Simulation summary

According to r²SCAN+rVV10 with HSE06 band edges, a Nb-for-Hf substitution (Nb_Hf) in CdI2-type hafnium disulphide (growth conditions most conducive to defect formation) has a formation energy with Fermi level at valence band top (charge +1) of -0.43 eV and a formation energy with Fermi level at valence band top (charge 0) of 0.65 eV.
At the r²SCAN+rVV10 shifted to the HSE06 gap level, Al2Te5 (C2/m, no. 12) shows a direct absorption at 589 nm of 8.6 per μm.
According to r²SCAN with spin–orbit coupling, Fe2IrSi (P4mm, no. 99) has an orbital moments (spins along c, Ir) of 0.016 μB and an orbital moments (spins along a, Ir) of 0.018 μB.
At the r²SCAN with spin–orbit coupling level, CoRuS4 (P2_1/c, no. 14) shows an orbital moments (spins along [2 0 −3], Co) of 0.051 μB, an orbital moments (spins along [2 0 −3], Ru) of 0.001 μB, an orbital moments (spins along b, Co) of 0.027 μB and an orbital moments (spins along b, Ru) of 0.006 μB.
According to r2SCAN, RuOsTe4 (P2/m) has a field gradient Vzz (Os) of -11.3 ×10²¹ V/m² and a field gradient's asymmetry (Os) of 0.52.
At the r2SCAN level, Ti4MnIr (P4/mmm, no. 123) shows a field gradient Vzz (Ir) of -12.5 ×10²¹ V/m² and a field gradient's asymmetry (Ir) of 0.00.
At the r²SCAN+rVV10 and r²SCAN level, Sc2Te5O13 (P-1) shows an electron polaron mass of 3.5 m_e.
At the r2SCAN level, V3Mn2Al2 (R-3m, no. 166) shows an energy above hull of 11 meV/atom.
According to r²SCAN with HSE06 band edges, LaRh3/AlGaAs2(001) (remark: this method failed its lab check) has an electron barrier of 0.66 eV and a hole barrier of 1.08 eV.
At the r2SCAN level, Ra2NiN2 (I4/mmm, no. 139) shows a Neel temperature of 68 K.
According to r²SCAN with spin–orbit coupling, p-type conduction in strontium hexaaluminate (SrAl12O19) has a Seebeck coefficient at 600 K (doping 1e+18 per cm³) of 628 μV/K, a Seebeck coefficient at 600 K (doping 1e+19 per cm³) of 429 μV/K, a Seebeck coefficient at 600 K (doping 1e+20 per cm³) of 232 μV/K and a Seebeck coefficient at 600 K (doping 1e+21 per cm³) of 51 μV/K.
According to r2SCAN, MnIr3 (Pm-3m, no. 221) has a quadrupole coupling size (Ir) of 119 MHz and a highest NQR line (Ir) of 59.3 MHz.
At the r²SCAN with spin–orbit coupling level, Ni5Rh6Pt (Cmmm, no. 65) shows an orbital moments (spins along c, Pt) of 0.090 μB and an orbital moments (spins along b, Pt) of 0.063 μB.
According to r²SCANh, FeB-type TiSi (Pnma) has a formation energy of -0.81 eV per atom. Experimentally, it has a formation enthalpy of -39.2 kcal/mol (298 K).
At the r2SCAN level, Sr5Cu2Ga (I4/mcm, no. 140) shows a quadrupole coupling size (Ga) of 2.03 MHz and a highest NQR line (Ga) of 1.01 MHz.
According to r2SCAN, Ba6PdPt2Au (R3, no. 146) has a field gradient Vzz (Au) of -5.30 ×10²¹ V/m² and a field gradient's asymmetry (Au) of 0.00.
At the r2SCAN level, the Mössbauer signal from 193Ir nuclei in CsIr2As2 (I4/mmm, no. 139) shows a quadrupole splitting (Ir) of 1.76 mm/s, a field gradient Vzz (Ir) of 11.4 ×10²¹ V/m² and a field gradient's asymmetry (Ir) of 0.00.
At the r²SCAN with HSE06 band edges level, an interstitial Ni atom (Ni_i) in anatase titania shows an emission width at 300 K (electron capture at charge +3) of 0.55 eV.
At the r²SCAN+rVV10 level, AgMg(110) on Al-ended AlB2(10−14) (aluminium diboride structure) (remark: this method failed its lab check) shows a contact angle of 28 degrees.
At the HSE06 level, MnSc3S6 (R3, no. 146) shows a calculated band gap of 0.11 eV.
At the r²SCAN+rVV10 level, a Sn(100)/MgAl2O4(001) stack shows a spacing of 3.09 Å.
At the r²SCAN+rVV10 with HSE06 band edges level, BiTeBr/WSe2 bilayer (remark: unreliable, as it has next to no gap) shows an electron barrier from the lower sheet into the upper of -2.115 eV.
At the r²SCAN+rVV10 shifted to the HSE06 gap level, C14H9BrO3S (P2_1, no. 4) shows an efficiency of an ideal solar cell 0.5 μm thick by direct absorption of 5.9 %.
According to r²SCAN with spin–orbit coupling, Fe4Pd4Pt (I4/mmm, no. 139) has a magnetic anisotropy constant of 0.90 MJ/m³, a magnetic anisotropy energy of 0.18 meV per magnetic atom, a magnetic anisotropy field of 1.7 T, a magnetic hardness parameter of 0.79 and a bound on the energy product of 362 kJ/m³.
According to r2SCAN, LaCuAu2 (C2/c, no. 15) has a field gradient Vzz (Au) of -19.8 ×10²¹ V/m², a field gradient's asymmetry (Au) of 0.31, a quadrupole coupling size (Au) of 262 MHz and a highest NQR line (Au) of 133 MHz.
According to r²SCAN with HSE06 band edges, an O interstitial (O_i) in lutetium orthotantalate (LuTaO4) (I4_1/a, no. 88) (growth conditions most conducive to defect formation) (remark: further charges may be stable) has a formation energy with Fermi level at valence band top (charge +2) of 1.10 eV.
At the r2SCAN level, Ba6Rh2Pd (P-31m, no. 162) shows a resistivity times mean free path along worst axis of 55.8 ×10⁻¹⁶ Ω m².
According to r²SCAN with HSE06 band edges, interstitial N in Sr3P6O6N8 (P-3) (in equilibrium with the phases into which the crystal would decompose) (remark: further charges may be stable) has a formation energy with Fermi level at valence band top (charge +3) of 1.69 eV and a formation energy with Fermi level at valence band top (charge +2) of 2.33 eV.
According to r²SCAN with spin–orbit coupling, LiCrGeS3 (P21/m) has an orbital moments (spins along b, Cr) of -0.016 μB and an orbital moments (spins along [1 0 0.16], Cr) of -0.016 μB.
According to HSE06, Cr on Al's site in amorphous Al2O3 (remark: this method failed its lab check; a learned potential made the glass) has a standard deviation over sites of the transition level above valence band (+2/+1) of 0.18 eV, a standard deviation over sites of the transition level above valence band (+1/0) of 0.44 eV and a standard deviation over sites of the transition level above valence band (0/-1) of 0.59 eV.
At the r2SCAN level, KIrV2O8 (C2/m, no. 12) shows a quadrupole coupling size (Ir) of 235 MHz and a highest NQR line (Ir) of 126 MHz.
At the r2SCAN level, Ba3Mg2Ga2 (Pbcm) shows a field gradient Vzz (Mg) of 2.01 ×10²¹ V/m², a field gradient's asymmetry (Mg) of 0.49, a quadrupole coupling size (Mg) of 9.66 MHz and a highest NQR line (Mg) of 2.78 MHz.